Calculated properties

Within r2SCAN meta-GGA, CrC [Fm-3m] (+1.6% biaxial strain in the (110) plane) (remark: without LO-TO splitting) is found to have a top optical phonon of 446 cm⁻¹.